Computed values

Within r2SCAN+rVV10, monoclinic (P21/c) ZrO2 with In on 3.12% of the cation sites and Nb on 3.12% of the cation sites (stress-free, one quasi-random Zr30InNbO64 cell) is found to have a mass density ρ of 5.891 g/cm3 and an effective phonon frequency of the polar modes of 346 cm^-1. Within optB88-vdW//r2SCAN+rVV10, the reaction MoO2Cl2 → MoO2Cl* + Cl* at a full inhibitor layer of butanethiol (bound by BuSH + OH* → C4H9S* + H2O; 5.2 per nm²), less one molecule per cell, on amorphous InGaZnO₄ with 6.9 OH per 100 Å² of surface (1.16 nm² surface unit cell) (remark: not checked against measurements; one patch of a glass that a learned potential made; the slab has a lower form) is found to have a ΔE_r for forming the adsorbed products from the non-interacting reactants of -1.03 eV. Within r²SCAN, La substituting for Al in a stack of amorphous Al₂O₃ sandwiched between Mo(110) electrodes, with 6.2 nm⁻² of excess O (2.4 Å from the electrode's outermost atomic layer at interface 1, bonded to 5 O, 8.9×10¹³ cm⁻²) (remark: one site in one model; not checked against measurements) is found to have a formation energy at the electrode's Fermi level (against double hcp La and fcc Al) of 0.47 eV. the gas-phase reaction InCl2(OMe) → InHCl2 + HCHO was studied in PBE0-D3(BJ), where its imaginary frequency of the transition state (absolute value) equals 624 cm^-1, its C···H separation in the TS structure for the bond undergoing scission equals 1.686 Å, its In···O separation in the TS structure for the bond undergoing scission equals 2.206 Å and its interatomic distance between indium and hydrogen in the transition state, for the bond that forms equals 1.839 Å. Within CCSD(T)//ωB97X-D3(BJ), the ionizing electron–molecule collision e + Ga(NH₂) → NH₂ + Ga⁺ + 2e in the gas phase (remark: not checked against measurements) is found to have a thermochemical threshold E_th(0 K) of 9.67 eV. Sb migration by the vacancy mechanism in CuAu-I ordered InGaAs2 in P-4m2 (an ordered alloy, path: the lowest for long-range travel, on As's site, paired with a vacancy of As, charge +1) was studied in HSE (remark: not checked against measurements), where its migration barrier equals 2.70 eV. Within r²SCAN, missing O atom with 2 F atoms added, near the boundary of amorphous SiO₂ on amorphous InGaZnO₄ (0.7 angstroms inside the InGaZnO₄ (amorphous) from interface 2) (remark: one site in one model; a lower structure may be missing; not checked against measurements) is found to have a DFT reaction energy of passivation against F₂ molecules, E_F at mid-gap in amorphous InGaZnO₄ (negative values exothermic) of -6.04 eV and a passivation energy, 2 HF in and H₂ out, exothermic < 0, Fermi level at amorphous InGaZnO₄ mid-gap of -0.40 eV. F at the (11-22)[1-100] symmetric tilt grain boundary in hcp Ru (one solute atom per 0.95 nm²) was studied in r²SCAN (remark: not checked against measurements; the host has moments that may be an artifact), where its segregation energy to the free surface, referenced to a substitutional solute in bulk Ru, without solute migration to another surface site after cleavage (negative favours segregation) equals -4.84 eV. Within transition-state theory on r2SCAN+rVV10, the reaction N-H* + RuO4 → N-RuO3(OH)* on a-Si₂N₂O with NH₂, OH and NH surface densities of 1.7, 3.4 and 3.4 nm⁻² (1.18 nm² supercell, gas pressure 10 Pa) (remark: this method missed its lab check on sticking probabilities; an electron probably moves on adsorption; its edge-sharing tetrahedra may be unusually reactive; one patch of a glass that a learned potential made; the slab has a lower form; with estimated vibrations) is found to have a log10 of the attempt frequency for reaction from the adsorbed state in s⁻¹ at 250 °C of 11.4 and a log10(k/s⁻¹) from the adsorbed state at 250 °C of -0.5. interstitial H near the interface of SiO₂ on Si₀.₇₅Ge₀.₂₅(001) strained to Si (8.3 Å inside Si₀.₇₅Ge₀.₂₅ from interface 1, neighbours 1 Ge + 1 Si (charge +1) and 1 Si (charge -1)) was studied in HSE (remark: one site in one model; this method missed its lab check), where its isotropic HFCC (73Ge) of the atom with the largest spin population, charge state 0 equals -67.5 MHz. Within r²SCAN, Zr migration by the vacancy mechanism in TiAl3 in I4/mmm (on Al's site, paired with a vacancy of Al) is found to have a m_Zr at the TS of 0.04 Bohr magnetons, a saddle-point relaxation volume of 11.2 Å3, a shortest Zr–Al separation in the transition-state geometry of 2.69 Å and a shortest Zr–Ti separation in the transition-state geometry of 2.82 Å. Within detailed balance with unit sticking on RPBE//rev-vdW-DF2, F atom adsorbed on the Al/Rh-terminated (110) surface of RhAl (remark: the same calculation in rev-vdW-DF2 missed its lab check on binding energies) is found to have a log10(k_des/s⁻¹) at 200 °C of -31.4, a log10(k_des/s⁻¹) at 300 °C of -23.5 and a log10(k_des/s⁻¹) at 400 °C of -17.9. Within r²SCAN, interstitially incorporated Mo in amorphous Ta₄N (relaxed from the largest voids, site-averaged) (remark: not checked against measurements; a learned potential made the glass) is found to have a dissolution energy relative to bulk Mo of 0.44 eV. GaN (wurtzite), Zn content 4.17% and Zr content 4.17% of cation sites (fully relaxed, single Ga₄₄Zn₂Zr₂N₄₈ SQS) was studied in GGA-PBEsol (remark: not checked against measurements), where its a-axis lattice constant equals 3.203 Å and its lattice parameter c equals 5.199 Å. rock-salt GaN with 18.8% Ti substitution and 6.25% compensating cation vacancies (both per cation site) (fully relaxed, single Ga₃₆Ti₉N₄₈ SQS) was studied in HSE06 on r2SCAN+rVV10 geometries (remark: this method missed its lab check), where its theoretical electronic band gap (counting any defect levels) equals 2.38 eV. the gas-phase dissociation CoMe(CO)2 → Co(CO)2 + CH3 was studied in PBE0-D3(BJ)//ωB97X-D3(BJ) (remark: not checked against measurements; the double hybrid and the other functionals disagree), where its dissociation energy at 0 K equals 1.93 eV. wurtzite GaN with Sc on 41.7% of the cation sites ((0001) film at -2% biaxial strain, one quasi-random Ga28Sc20N48 cell) was studied in r2SCAN+rVV10 (remark: not checked against measurements), where its piezoelectrically stiffened longitudinal sound velocity along the c axis equals 7.37 km s⁻¹. a single Cu adatom on Mo(110) with Ag in a quarter of its top layer was studied in r2SCAN+rVV10 (remark: the added element's arrangement is assumed), where its minimum adatom–Mo distance at the TS of the lowest-barrier hop equals 2.39 Å, its elevation above the unadsorbed surface's outermost atom at the activated state of the easiest hop equals 1.66 Å, its Bader charge at the saddle point of the lowest-barrier hop equals -0.09 e and its abs(μ_spin) on the adatom (Hirshfeld, easiest-hop saddle) equals 0.00 Bohr magnetons. Within r²SCAN, B at the Ru(0001)/N-terminated WC-type TaN(0001) coincidence interface (substituting for Ru 0.4 Å from the interface plane, one solute atom per 1.01 nm², matched at 16:13 surface cells, rotated by 13.9°, TaN strained by 2.2% and 2.2%) (remark: not checked against measurements; an idealized interface, with no sites tried inside the TaN; the solute relaxes over 1 Å off that site) is found to have an energy of the segregated solute minus that of the solute on an interstitial site in bulk Ru of -0.76 eV. a pair of neutral Ge and Lu atoms in vacuum (ΔE = E_pair − ΣE_atom, lowest electronic state identified) was studied in scalar-relativistic PBE0 (remark: not checked against measurements), where its pair interaction energy at an interatomic distance of 1.4 Å equals 29.03 eV, its pair interaction energy at an interatomic distance of 1.5 Å equals 18.61 eV, its pair interaction energy at an interatomic distance of 1.6 Å equals 11.76 eV, its pair interaction energy at an interatomic distance of 1.8 Å equals 4.129 eV, its pair interaction energy at an interatomic distance of 2 Å equals 0.702 eV and its pair interaction energy at an interatomic distance of 2.2 Å equals -1.274 eV. Within r2SCAN+rVV10, the reaction Zr* + WF6(g) → [1 W in Zr's place, with 2 F adsorbed]* + ZrF4(g) at a top Zr atom (originally bonded to 6 O) on clean m-ZrO₂(1̄11) (surface unit cell of 1.33 nm²) (remark: not checked against measurements) is found to have a reaction energy of the conversion of -1.58 eV. Within HSE, B2 ScCu in Pm3̄m (structure optimized with r2SCAN) is found to have an average carrier speed at the Fermi level of 7.14 ×10⁵ m/s. An O atom (in ClH3MoO3; bonded to H and Mo; accepting an H bond from O; one of 2 alike) of the adsorbed product of the step O-MoCl2(OH)2* + H2O → O-MoCl(OH)3* + HCl (earlier: MoCl5 binds at O-H and loses Cl as HCl, then H2O replaces the grafted group's Cl with OH, releasing HCl (twice)) on α-cristobalite SiO₂(101) surface with 4.9 single silanol groups per nm² (coverage 0.61 × 10¹⁴ cm⁻²) was studied in r2SCAN ΔSCF on r2SCAN+rVV10 geometries (remark: not checked against measurements; the product may have lower forms), where its XPS chemical shift of O 1s vs. O bonded to 2 H in H₂O(g) equals -2.53 eV, its initial-state contribution to the O 1s core-level shift relative to O bonded to 2 H in gas-phase H₂O equals 0.49 eV and its final-state contribution to the O 1s core-level shift relative to O bonded to 2 H in gas-phase H₂O equals -3.02 eV. a free-standing (-101) film of 10 cation layers cut from monoclinic (P21/c) HfO2 (bare) was studied in r2SCAN+rVV10 (remark: the same calculation in HSE06 missed its lab check; the k-mesh can miss a band edge), where its ionisation energy from the bulk band edge (mean of both faces) equals 7.00 eV.